Calculated properties

At the optB88-vdW//rev-vdW-DF2 level, an adlayer of OH on Rh(100) (1.16 nm² cell) (remark: lies above a mixture of thinner and denser layers in rev-vdW-DF2) shows a mean formation energy per adsorbate (5.2 per nm², against H2O(g) and H2(g)) of -0.54 eV and a mean formation energy per adsorbate (8.6 per nm², against H2O(g) and H2(g)) of -0.43 eV.